Relaxed structures from a DFT study of these cases:
- H2 adsorbed on Si(100)-(2×1), with one H on each dimer atom, carrying the product of Mo(cht)(CO)3 → Mo(cht)(CO)2* + CO
- the reaction Mo(cht)(CO)2* + H2 → MoH(CO)2(cht·H)* (and then MoC9H10O2 leaves to the gas) on Si(100)-(2×1), with one H on each dimer atom, carrying the product of Mo(cht)(CO)3 → Mo(cht)(CO)2* + CO
- the reaction Mo(cht)(CO)2* + H2 → Mo(cht)(CO)(H2)* + CO on Si(100)-(2×1), with one H on each dimer atom, carrying the product of Mo(cht)(CO)3 → Mo(cht)(CO)2* + CO

They can include metastable forms and reference structures, such as a clean host or a free molecule. Learned potentials proposed many of the starting structures, and made any amorphous part.

A slab (9 C, 32 H, 1 Mo, 2 O and 56 Si atoms), relaxed in r2SCAN+rVV10 with the first 32 atoms held:
100
Lattice="10.8715 0 0 0 10.8715 0 0 0 30" pbc="T T F"
H 0.806 0.806 6.006
H 6.239 0.804 6
H 1.912 1.912 6.006
H 7.35 1.914 6
H 3.524 3.524 6.006
H 8.957 3.522 6
H 4.63 4.63 6.006
H 10.068 4.632 6
H 0.804 6.239 6
H 6.242 6.242 6.006
H 7.348 7.348 6.006
H 1.914 7.35 6
H 3.522 8.957 6
H 8.959 8.959 6.006
H 4.632 10.068 6
H 10.066 10.066 6.006
Si 0 0 6.928
Si 5.436 0 6.928
Si 2.718 2.718 6.928
Si 8.154 2.718 6.928
Si 0 5.436 6.928
Si 5.436 5.436 6.928
Si 2.718 8.154 6.928
Si 8.154 8.154 6.928
Si 4.077 1.359 8.287
Si 9.513 1.359 8.287
Si 1.359 4.077 8.287
Si 6.795 4.077 8.287
Si 4.077 6.795 8.287
Si 9.513 6.795 8.287
Si 1.359 9.513 8.287
Si 6.795 9.513 8.287
Si 8.127 0.026 9.643
Si 5.453 2.698 9.649
Si 10.851 2.744 9.643
Si 8.182 5.411 9.641
Si 2.695 5.456 9.648
Si 0.025 8.126 9.645
Si 5.413 8.178 9.641
Si 2.742 10.85 9.641
Si 1.365 1.364 10.915
Si 4.064 4.07 10.936
Si 6.796 6.792 10.906
Si 9.511 9.513 10.909
Si 6.793 1.364 11.086
Si 9.523 4.084 11.085
Si 1.357 6.786 11.091
Si 4.074 9.513 11.079
Si 0.004 0.003 12.213
Si 5.439 5.438 12.225
Si 8.156 8.147 12.22
Si 2.701 2.711 12.269
Si 5.422 0.007 12.48
Si 8.168 2.723 12.476
Si 0.009 5.426 12.512
Si 2.717 8.152 12.479
Si 9.629 1.308 13.705
Si 6.73 4.156 13.711
Si 4.154 6.717 13.716
Si 9.44 6.879 13.727
Si 6.863 9.438 13.693
Si 1.28 9.596 13.706
Si 3.993 1.426 13.753
Si 1.428 3.983 13.787
Si 4.957 3.221 14.94
Si 7.637 5.961 14.927
Si 5.938 7.66 14.926
Si 10.357 8.686 14.923
Si 8.662 10.376 14.874
Si 2.193 0.487 14.964
Si 3.256 4.926 14.953
Si 0.481 2.209 15.095
H 2.582 0.03 16.331
H 10.24 1.837 16.321
H 5.393 2.857 16.321
H 8.001 5.611 16.334
H 5.568 8.04 16.324
H 10.712 8.389 16.34
H 8.274 10.696 16.282
H 2.939 5.322 16.355
O 0.127 5.739 16.418
C 0.066 4.653 16.81
H 8.065 1.408 17.463
H 7.593 3.686 17.519
C 1.853 2.682 17.605
Mo 10.791 2.882 17.634
O 3.004 2.546 17.653
C 8.606 1.991 18.2
C 8.322 3.329 18.237
H 9.615 0.179 18.744
C 9.619 1.251 18.906
H 8.487 5.295 19.01
C 8.776 4.286 19.304
C 10.281 4.238 19.441
H 10.781 5.194 19.545
C 10.665 1.759 19.686
C 0.137 3.131 19.896
H 0.502 1.031 20.064
H 1.117 3.304 20.326
H 8.277 4.075 20.259

A slab (9 C, 34 H, 1 Mo, 2 O and 56 Si atoms), relaxed in r2SCAN+rVV10 with the first 32 atoms held:
102
Lattice="10.8715 0 0 0 10.8715 0 0 0 30" pbc="T T F"
H 0.806 0.806 6.006
H 6.239 0.804 6
H 1.912 1.912 6.006
H 7.35 1.914 6
H 3.524 3.524 6.006
H 8.957 3.522 6
H 4.63 4.63 6.006
H 10.068 4.632 6
H 0.804 6.239 6
H 6.242 6.242 6.006
H 7.348 7.348 6.006
H 1.914 7.35 6
H 3.522 8.957 6
H 8.959 8.959 6.006
H 4.632 10.068 6
H 10.066 10.066 6.006
Si 0 0 6.928
Si 5.436 0 6.928
Si 2.718 2.718 6.928
Si 8.154 2.718 6.928
Si 0 5.436 6.928
Si 5.436 5.436 6.928
Si 2.718 8.154 6.928
Si 8.154 8.154 6.928
Si 4.077 1.359 8.287
Si 9.513 1.359 8.287
Si 1.359 4.077 8.287
Si 6.795 4.077 8.287
Si 4.077 6.795 8.287
Si 9.513 6.795 8.287
Si 1.359 9.513 8.287
Si 6.795 9.513 8.287
Si 8.129 0.024 9.643
Si 5.455 2.697 9.646
Si 10.85 2.744 9.644
Si 8.181 5.412 9.642
Si 2.694 5.459 9.647
Si 0.025 8.126 9.643
Si 5.412 8.177 9.643
Si 2.742 10.849 9.64
Si 1.365 1.362 10.914
Si 4.068 4.073 10.927
Si 6.795 6.791 10.912
Si 9.512 9.508 10.911
Si 6.794 1.362 11.083
Si 9.522 4.087 11.086
Si 1.356 6.79 11.091
Si 4.072 9.512 11.082
Si 5.436 5.437 12.23
Si 8.156 8.146 12.227
Si 0.006 10.869 12.215
Si 2.708 2.714 12.253
Si 5.428 0.003 12.477
Si 8.163 2.725 12.474
Si 0.01 5.431 12.51
Si 2.713 8.154 12.487
Si 9.614 1.296 13.694
Si 4.002 1.432 13.735
Si 6.725 4.154 13.718
Si 4.151 6.716 13.722
Si 9.44 6.881 13.736
Si 6.864 9.436 13.7
Si 1.278 9.599 13.723
Si 1.431 3.978 13.765
Si 2.202 0.516 14.948
Si 4.945 3.221 14.944
Si 3.243 4.922 14.948
Si 7.636 5.956 14.935
Si 5.935 7.657 14.933
Si 10.35 8.69 14.942
Si 8.647 10.385 14.896
Si 0.468 2.205 15.056
H 2.587 0.099 16.331
H 5.347 2.847 16.336
O 0.081 5.576 16.325
H 7.988 5.577 16.34
H 5.565 8.038 16.33
H 8.242 10.763 16.285
H 2.913 5.306 16.351
H 10.711 8.363 16.352
H 10.566 1.312 16.466
H 8.696 3.024 16.575
H 8.701 2.236 16.665
C 10.748 4.504 16.7
Mo 10.437 2.726 17.481
C 1.497 2.704 17.867
O 2.634 2.704 18.057
H 7.189 4.166 18.371
H 7.484 0.14 18.806
H 9.809 10.826 18.78
C 7.997 1.088 18.94
C 9.455 0.963 18.969
H 9.348 4.982 19.022
H 6.162 2.059 19.053
C 7.24 2.181 19.068
C 7.712 3.59 19.147
C 9.193 3.906 19.066
C 10.382 1.792 19.601
C 10.253 3.216 19.693
H 0.448 1.357 19.928
H 0.203 3.766 20.137
H 7.35 4.027 20.09

A slab (9 C, 32 H, 1 Mo, 2 O and 56 Si atoms), relaxed in r2SCAN+rVV10 with the first 32 atoms held:
100
Lattice="10.8715 0 0 0 10.8715 0 0 0 30" pbc="T T F"
H 0.806 0.806 6.006
H 6.239 0.804 6
H 1.912 1.912 6.006
H 7.35 1.914 6
H 3.524 3.524 6.006
H 8.957 3.522 6
H 4.63 4.63 6.006
H 10.068 4.632 6
H 0.804 6.239 6
H 6.242 6.242 6.006
H 7.348 7.348 6.006
H 1.914 7.35 6
H 3.522 8.957 6
H 8.959 8.959 6.006
H 4.632 10.068 6
H 10.066 10.066 6.006
Si 0 0 6.928
Si 5.436 0 6.928
Si 2.718 2.718 6.928
Si 8.154 2.718 6.928
Si 0 5.436 6.928
Si 5.436 5.436 6.928
Si 2.718 8.154 6.928
Si 8.154 8.154 6.928
Si 4.077 1.359 8.287
Si 9.513 1.359 8.287
Si 1.359 4.077 8.287
Si 6.795 4.077 8.287
Si 4.077 6.795 8.287
Si 9.513 6.795 8.287
Si 1.359 9.513 8.287
Si 6.795 9.513 8.287
Si 8.128 0.025 9.643
Si 5.454 2.698 9.648
Si 10.851 2.742 9.643
Si 8.182 5.41 9.641
Si 2.694 5.457 9.648
Si 0.025 8.128 9.644
Si 5.412 8.178 9.641
Si 2.741 10.85 9.641
Si 1.363 1.361 10.916
Si 4.065 4.071 10.933
Si 6.796 6.791 10.906
Si 9.512 9.513 10.912
Si 6.794 1.364 11.085
Si 9.524 4.083 11.085
Si 1.357 6.789 11.09
Si 4.074 9.512 11.08
Si 0.003 0.003 12.221
Si 5.439 5.437 12.225
Si 8.157 8.145 12.219
Si 2.704 2.71 12.262
Si 5.425 0.005 12.479
Si 8.166 2.723 12.477
Si 0.01 5.428 12.507
Si 2.716 8.154 12.482
Si 9.618 1.305 13.712
Si 3.996 1.428 13.747
Si 6.729 4.156 13.713
Si 4.155 6.718 13.715
Si 9.44 6.876 13.726
Si 6.864 9.434 13.692
Si 1.281 9.597 13.715
Si 1.435 3.989 13.774
Si 4.955 3.222 14.94
Si 7.639 5.959 14.929
Si 5.939 7.658 14.927
Si 10.358 8.677 14.929
Si 8.659 10.369 14.881
Si 2.193 0.503 14.958
Si 3.256 4.927 14.951
Si 0.475 2.22 15.078
H 2.581 0.066 16.333
H 5.379 2.853 16.324
O 0.106 5.587 16.264
H 7.999 5.606 16.336
H 5.568 8.041 16.323
H 10.712 8.357 16.343
H 8.259 10.694 16.283
H 10.392 1.617 16.395
H 2.931 5.321 16.351
C 0.047 4.523 16.722
H 7.878 1.392 17.57
Mo 10.748 2.8 17.624
H 7.764 3.735 17.618
C 1.84 2.712 17.676
O 2.987 2.649 17.811
C 8.595 1.889 18.213
C 8.492 3.281 18.282
H 9.523 10.861 18.465
C 9.598 1.027 18.773
H 9.307 5.179 18.765
C 9.393 4.118 18.97
C 10.723 1.368 19.534
H 0.587 0.579 19.66
C 0.205 2.669 19.944
C 10.049 3.722 20.273
H 1.195 2.786 20.368
H 10.559 4.592 20.684
H 9.321 3.38 21.02

A slab (9 C, 34 H, 1 Mo, 2 O and 56 Si atoms), relaxed in r2SCAN+rVV10 with the first 32 atoms held:
102
Lattice="10.8715 0 0 0 10.8715 0 0 0 30" pbc="T T F"
H 0.806 0.806 6.006
H 6.239 0.804 6
H 1.912 1.912 6.006
H 7.35 1.914 6
H 3.524 3.524 6.006
H 8.957 3.522 6
H 4.63 4.63 6.006
H 10.068 4.632 6
H 0.804 6.239 6
H 6.242 6.242 6.006
H 7.348 7.348 6.006
H 1.914 7.35 6
H 3.522 8.957 6
H 8.959 8.959 6.006
H 4.632 10.068 6
H 10.066 10.066 6.006
Si 0 0 6.928
Si 5.436 0 6.928
Si 2.718 2.718 6.928
Si 8.154 2.718 6.928
Si 0 5.436 6.928
Si 5.436 5.436 6.928
Si 2.718 8.154 6.928
Si 8.154 8.154 6.928
Si 4.077 1.359 8.287
Si 9.513 1.359 8.287
Si 1.359 4.077 8.287
Si 6.795 4.077 8.287
Si 4.077 6.795 8.287
Si 9.513 6.795 8.287
Si 1.359 9.513 8.287
Si 6.795 9.513 8.287
Si 8.127 0.026 9.643
Si 5.453 2.698 9.649
Si 10.851 2.743 9.643
Si 8.182 5.41 9.641
Si 2.695 5.456 9.648
Si 0.025 8.127 9.645
Si 5.412 8.178 9.64
Si 2.742 10.85 9.641
Si 1.365 1.363 10.914
Si 4.064 4.071 10.935
Si 6.795 6.791 10.906
Si 9.511 9.514 10.91
Si 6.794 1.365 11.086
Si 9.523 4.083 11.085
Si 1.357 6.786 11.091
Si 4.074 9.512 11.079
Si 0.004 0.004 12.215
Si 5.439 5.437 12.226
Si 8.156 8.147 12.218
Si 2.701 2.711 12.267
Si 5.423 0.006 12.478
Si 8.168 2.722 12.477
Si 0.01 5.426 12.511
Si 2.717 8.152 12.48
Si 9.628 1.308 13.709
Si 3.994 1.427 13.749
Si 6.73 4.156 13.712
Si 4.154 6.717 13.717
Si 9.44 6.88 13.724
Si 6.863 9.437 13.692
Si 1.281 9.595 13.707
Si 1.428 3.982 13.786
Si 4.957 3.221 14.939
Si 7.639 5.962 14.926
Si 5.938 7.66 14.926
Si 10.357 8.684 14.922
Si 8.662 10.374 14.875
Si 2.195 0.49 14.96
Si 3.256 4.925 14.952
Si 0.482 2.208 15.098
H 2.596 0.037 16.325
H 10.26 1.805 16.338
H 5.387 2.853 16.321
H 8.005 5.613 16.332
H 5.569 8.04 16.324
H 10.707 8.381 16.339
H 8.274 10.692 16.283
H 2.939 5.317 16.355
O 0.133 5.726 16.381
C 0.069 4.645 16.785
H 8.088 1.382 17.472
H 7.586 3.657 17.458
C 1.848 2.675 17.624
Mo 10.786 2.887 17.632
O 2.997 2.534 17.682
C 8.609 1.993 18.201
C 8.307 3.328 18.197
H 1.32 10.137 18.448
H 9.632 0.211 18.817
C 9.618 1.287 18.947
H 8.431 5.312 18.932
H 1.261 9.613 18.973
C 8.735 4.314 19.247
C 10.239 4.293 19.395
H 10.726 5.259 19.467
C 10.651 1.831 19.721
C 0.109 3.212 19.888
H 0.49 1.121 20.128
H 8.233 4.112 20.203
H 1.085 3.41 20.317

A slab (9 C, 34 H, 1 Mo, 2 O and 56 Si atoms), relaxed in r2SCAN+rVV10 with the first 32 atoms held:
102
Lattice="10.8715 0 0 0 10.8715 0 0 0 30" pbc="T T F"
H 0.806 0.806 6.006
H 6.239 0.804 6
H 1.912 1.912 6.006
H 7.35 1.914 6
H 3.524 3.524 6.006
H 8.957 3.522 6
H 4.63 4.63 6.006
H 10.068 4.632 6
H 0.804 6.239 6
H 6.242 6.242 6.006
H 7.348 7.348 6.006
H 1.914 7.35 6
H 3.522 8.957 6
H 8.959 8.959 6.006
H 4.632 10.068 6
H 10.066 10.066 6.006
Si 0 0 6.928
Si 5.436 0 6.928
Si 2.718 2.718 6.928
Si 8.154 2.718 6.928
Si 0 5.436 6.928
Si 5.436 5.436 6.928
Si 2.718 8.154 6.928
Si 8.154 8.154 6.928
Si 4.077 1.359 8.287
Si 9.513 1.359 8.287
Si 1.359 4.077 8.287
Si 6.795 4.077 8.287
Si 4.077 6.795 8.287
Si 9.513 6.795 8.287
Si 1.359 9.513 8.287
Si 6.795 9.513 8.287
Si 8.127 0.026 9.642
Si 5.453 2.698 9.648
Si 10.851 2.743 9.644
Si 8.181 5.411 9.642
Si 2.696 5.456 9.647
Si 0.025 8.125 9.642
Si 5.413 8.178 9.642
Si 2.742 10.852 9.642
Si 1.366 1.365 10.917
Si 4.065 4.07 10.934
Si 6.796 6.792 10.91
Si 9.511 9.509 10.904
Si 6.794 1.364 11.084
Si 9.519 4.08 11.087
Si 1.359 6.788 11.088
Si 4.076 9.515 11.081
Si 5.439 5.435 12.227
Si 8.156 8.151 12.223
Si 0.007 10.863 12.207
Si 2.702 2.718 12.269
Si 5.427 0.01 12.482
Si 8.165 2.716 12.481
Si 0.008 5.429 12.503
Si 2.719 8.153 12.478
Si 9.631 1.289 13.694
Si 6.724 4.15 13.717
Si 4.153 6.718 13.715
Si 9.442 6.878 13.723
Si 6.866 9.44 13.702
Si 1.282 9.593 13.708
Si 3.995 1.432 13.751
Si 1.419 3.99 13.784
Si 2.186 0.503 14.946
Si 4.942 3.231 14.95
Si 7.639 5.959 14.919
Si 5.938 7.658 14.927
Si 10.364 8.676 14.931
Si 8.664 10.375 14.892
Si 3.238 4.938 14.956
Si 0.458 2.239 15.065
H 9.92 2.796 15.991
H 2.563 0.053 16.32
H 5.368 2.871 16.334
H 8.012 5.619 16.324
H 5.57 8.033 16.326
H 10.732 8.343 16.338
H 8.278 10.732 16.294
H 2.901 5.347 16.35
H 10.235 0.739 17.222
O 0.111 5.741 17.331
H 7.59 1.946 17.355
C 10.835 4.601 17.43
C 1.706 2.619 17.523
O 2.864 2.634 17.566
Mo 10.635 2.66 17.576
H 10.84 0.697 17.735
H 8.128 4.253 17.755
C 8.152 2.197 18.25
C 8.443 3.513 18.48
C 8.318 1.155 19.266
H 7.529 0.416 19.36
C 10.444 3.372 19.821
C 9.058 3.976 19.778
H 9.116 5.064 19.796
C 10.57 1.98 19.862
C 9.426 1.07 20.016
H 0.415 3.993 20.099
H 0.666 1.583 20.152
H 8.459 3.644 20.636
H 9.537 0.256 20.727

A slab (9 C, 32 H, 1 Mo, 2 O and 56 Si atoms), relaxed in r2SCAN+rVV10 with the first 32 atoms held:
100
Lattice="10.8715 0 0 0 10.8715 0 0 0 30" pbc="T T F"
H 0.806 0.806 6.006
H 6.239 0.804 6
H 1.912 1.912 6.006
H 7.35 1.914 6
H 3.524 3.524 6.006
H 8.957 3.522 6
H 4.63 4.63 6.006
H 10.068 4.632 6
H 0.804 6.239 6
H 6.242 6.242 6.006
H 7.348 7.348 6.006
H 1.914 7.35 6
H 3.522 8.957 6
H 8.959 8.959 6.006
H 4.632 10.068 6
H 10.066 10.066 6.006
Si 0 0 6.928
Si 5.436 0 6.928
Si 2.718 2.718 6.928
Si 8.154 2.718 6.928
Si 0 5.436 6.928
Si 5.436 5.436 6.928
Si 2.718 8.154 6.928
Si 8.154 8.154 6.928
Si 4.077 1.359 8.287
Si 9.513 1.359 8.287
Si 1.359 4.077 8.287
Si 6.795 4.077 8.287
Si 4.077 6.795 8.287
Si 9.513 6.795 8.287
Si 1.359 9.513 8.287
Si 6.795 9.513 8.287
Si 8.132 0.023 9.644
Si 5.459 2.695 9.646
Si 10.848 2.742 9.643
Si 8.179 5.411 9.642
Si 2.694 5.461 9.646
Si 0.024 8.13 9.644
Si 5.411 8.177 9.642
Si 2.74 10.849 9.642
Si 1.359 1.359 10.915
Si 4.073 4.076 10.92
Si 6.794 6.794 10.911
Si 9.513 9.511 10.918
Si 6.799 1.361 11.086
Si 9.518 4.081 11.085
Si 1.357 6.796 11.089
Si 4.073 9.512 11.082
Si 0.003 0 12.23
Si 2.71 2.717 12.236
Si 5.439 5.434 12.228
Si 8.152 8.149 12.228
Si 8.166 2.718 12.487
Si 0.005 5.435 12.493
Si 2.713 8.159 12.491
Si 5.433 10.87 12.478
Si 9.604 1.28 13.723
Si 4 1.434 13.717
Si 1.415 3.973 13.738
Si 6.729 4.155 13.72
Si 4.154 6.717 13.717
Si 9.437 6.876 13.724
Si 6.866 9.435 13.714
Si 1.274 9.599 13.736
Si 2.207 0.531 14.945
Si 4.938 3.219 14.927
Si 3.234 4.914 14.922
Si 7.645 5.948 14.94
Si 5.94 7.647 14.937
Si 10.346 8.672 14.943
Si 8.646 10.373 14.93
Si 0.446 2.234 15.043
H 2.639 0.121 16.32
H 5.305 2.845 16.329
H 2.922 5.294 16.334
H 8.005 5.567 16.341
H 5.561 8.025 16.333
H 10.712 8.299 16.333
H 8.249 10.759 16.318
O 0.098 5.654 16.45
H 9.723 2.625 16.699
C 0.262 4.589 16.85
Mo 0.339 2.701 17.526
C 0.103 0.695 17.763
O 10.771 10.45 17.915
H 9.165 4.517 18.515
H 8.643 2.167 18.87
H 2.274 4.339 18.908
C 9.902 3.888 18.999
C 9.598 2.531 19.229
C 1.417 3.783 19.274
H 2.51 1.951 19.381
H 0.257 5.584 19.478
C 1.545 2.418 19.564
C 0.181 4.532 19.748
C 10.195 1.815 20.379
C 0.646 1.765 20.539
H 0.053 4.461 20.836
H 9.519 1.347 21.087
H 1.094 1.261 21.39

A slab (8 C, 34 H, 1 Mo, 1 O and 56 Si atoms), relaxed in r2SCAN+rVV10 with the first 32 atoms held:
100
Lattice="10.8715 0 0 0 10.8715 0 0 0 30" pbc="T T F"
H 0.806 0.806 6.006
H 6.239 0.804 6
H 1.912 1.912 6.006
H 7.35 1.914 6
H 3.524 3.524 6.006
H 8.957 3.522 6
H 4.63 4.63 6.006
H 10.068 4.632 6
H 0.804 6.239 6
H 6.242 6.242 6.006
H 7.348 7.348 6.006
H 1.914 7.35 6
H 3.522 8.957 6
H 8.959 8.959 6.006
H 4.632 10.068 6
H 10.066 10.066 6.006
Si 0 0 6.928
Si 5.436 0 6.928
Si 2.718 2.718 6.928
Si 8.154 2.718 6.928
Si 0 5.436 6.928
Si 5.436 5.436 6.928
Si 2.718 8.154 6.928
Si 8.154 8.154 6.928
Si 4.077 1.359 8.287
Si 9.513 1.359 8.287
Si 1.359 4.077 8.287
Si 6.795 4.077 8.287
Si 4.077 6.795 8.287
Si 9.513 6.795 8.287
Si 1.359 9.513 8.287
Si 6.795 9.513 8.287
Si 8.132 0.023 9.646
Si 5.461 2.695 9.646
Si 10.847 2.743 9.645
Si 8.182 5.407 9.638
Si 2.695 5.458 9.645
Si 0.023 8.133 9.647
Si 5.412 8.178 9.642
Si 2.736 10.852 9.64
Si 1.358 1.362 10.918
Si 4.073 4.073 10.921
Si 6.8 6.788 10.903
Si 9.518 9.52 10.927
Si 6.802 1.363 11.088
Si 9.513 4.079 11.089
Si 1.356 6.791 11.086
Si 4.069 9.515 11.075
Si 0 0.018 12.248
Si 2.71 2.717 12.24
Si 5.442 5.435 12.222
Si 8.161 8.137 12.22
Si 5.426 0.004 12.47
Si 8.168 2.715 12.498
Si 0.004 5.43 12.496
Si 2.712 8.158 12.478
Si 3.992 1.43 13.728
Si 1.417 3.974 13.741
Si 6.721 4.155 13.721
Si 4.159 6.725 13.702
Si 9.439 6.869 13.737
Si 6.856 9.422 13.678
Si 1.281 9.594 13.727
Si 9.624 1.314 13.764
Si 2.196 0.512 14.947
Si 4.923 3.231 14.93
Si 3.225 4.943 14.912
Si 7.641 5.944 14.946
Si 5.942 7.65 14.93
Si 10.349 8.681 14.938
Si 8.629 10.365 14.883
Si 0.494 2.257 15.102
H 10.204 3.096 16.137
H 2.624 0.099 16.321
H 5.293 2.866 16.335
H 2.889 5.347 16.31
H 8.006 5.563 16.346
H 5.561 8.043 16.322
H 10.709 8.362 16.35
H 8.155 10.683 16.263
H 1.834 3.182 16.752
H 8.354 1.773 17.374
C 0.191 4.809 17.501
O 0.073 5.956 17.529
H 9.879 10.85 17.472
Mo 0.28 2.839 17.594
H 2.098 2.933 17.558
C 10.096 0.821 18.118
C 9.132 1.867 18.126
H 1.109 10.808 18.5
H 8.471 3.82 18.557
C 0.485 0.788 18.744
C 9.218 3.079 18.816
C 1.076 1.786 19.576
H 2.14 1.654 19.746
C 0.524 2.98 20
C 9.917 3.247 20.146
H 1.201 3.677 20.479
H 9.786 4.278 20.476
H 9.473 2.603 20.916

A slab (9 C, 32 H, 1 Mo, 2 O and 56 Si atoms), relaxed in r2SCAN+rVV10 with the first 32 atoms held:
100
Lattice="10.8715 0 0 0 10.8715 0 0 0 30" pbc="T T F"
H 0.806 0.806 6.006
H 6.239 0.804 6
H 1.912 1.912 6.006
H 7.35 1.914 6
H 3.524 3.524 6.006
H 8.957 3.522 6
H 4.63 4.63 6.006
H 10.068 4.632 6
H 0.804 6.239 6
H 6.242 6.242 6.006
H 7.348 7.348 6.006
H 1.914 7.35 6
H 3.522 8.957 6
H 8.959 8.959 6.006
H 4.632 10.068 6
H 10.066 10.066 6.006
Si 0 0 6.928
Si 5.436 0 6.928
Si 2.718 2.718 6.928
Si 8.154 2.718 6.928
Si 0 5.436 6.928
Si 5.436 5.436 6.928
Si 2.718 8.154 6.928
Si 8.154 8.154 6.928
Si 4.077 1.359 8.287
Si 9.513 1.359 8.287
Si 1.359 4.077 8.287
Si 6.795 4.077 8.287
Si 4.077 6.795 8.287
Si 9.513 6.795 8.287
Si 1.359 9.513 8.287
Si 6.795 9.513 8.287
Si 8.133 0.024 9.648
Si 5.463 2.693 9.644
Si 10.847 2.739 9.644
Si 8.18 5.407 9.64
Si 2.693 5.462 9.643
Si 0.02 8.136 9.648
Si 5.412 8.178 9.641
Si 2.74 10.848 9.641
Si 1.356 1.354 10.916
Si 4.078 4.078 10.911
Si 6.799 6.794 10.905
Si 9.519 9.525 10.933
Si 6.802 1.362 11.09
Si 9.506 4.066 11.085
Si 1.355 6.795 11.085
Si 4.077 9.517 11.08
Si 2.717 2.714 12.218
Si 5.446 5.433 12.22
Si 8.152 8.151 12.224
Si 0.007 0.015 12.265
Si 5.437 0.003 12.481
Si 8.161 2.709 12.51
Si 10.866 5.423 12.476
Si 2.713 8.165 12.479
Si 3.995 1.439 13.714
Si 1.414 3.969 13.707
Si 6.712 4.151 13.73
Si 4.155 6.726 13.691
Si 9.433 6.861 13.711
Si 6.872 9.434 13.715
Si 1.289 9.592 13.748
Si 9.6 1.284 13.779
Si 4.909 3.234 14.931
Si 3.216 4.933 14.879
Si 7.632 5.952 14.931
Si 5.932 7.651 14.927
Si 10.367 8.632 14.941
Si 2.221 0.522 14.958
Si 8.661 10.333 14.952
Si 0.505 2.236 15.075
H 2.658 0.134 16.332
O 7.992 2.628 16.309
H 5.226 2.879 16.345
H 2.878 5.34 16.276
H 7.992 5.594 16.337
H 5.547 8.023 16.323
H 10.734 8.201 16.323
H 1.056 3.241 16.364
H 8.263 10.657 16.351
C 9.06 2.683 16.756
C 0.005 0.866 17.647
Mo 10.804 2.826 17.631
H 1.244 5.741 17.579
H 9.78 5.775 17.773
O 0.073 10.588 17.765
C 0.812 4.991 18.23
H 2.752 4.121 18.337
C 10.295 5.046 18.391
C 1.738 3.998 18.702
H 8.452 4.169 18.968
C 9.525 4.106 19.102
C 1.482 2.84 19.445
H 2.301 2.131 19.507
C 0.213 2.433 19.909
H 0.15 1.427 20.304
C 10.026 3.416 20.348
H 9.202 2.862 20.795
H 10.397 4.126 21.098

A molecule (9 C, 10 H, 1 Mo and 2 O atoms), relaxed in r2SCAN+rVV10:
22
pbc="F F F"
Mo 0.709 0.638 -0.289
C -1.331 -0.324 1.652
C -1.557 0.772 0.633
C -1.612 0.535 -0.723
C -0.973 -0.542 -1.411
C -0.083 -1.513 -0.905
C 0.555 -1.507 0.346
C 0.118 -0.802 1.589
H -1.522 0.073 2.649
H -2.02 -1.158 1.49
H -1.962 1.71 0.99
H -2.035 1.302 -1.362
H -1.135 -0.58 -2.481
H 0.325 -2.198 -1.64
H 1.377 -2.204 0.465
H 0.432 -1.366 2.469
C 2.671 0.551 -0.429
O 3.815 0.573 -0.584
C 1.088 1.618 -1.934
O 1.4 2.195 -2.885
H 0.99 2.075 0.639
H 0.749 0.152 1.721
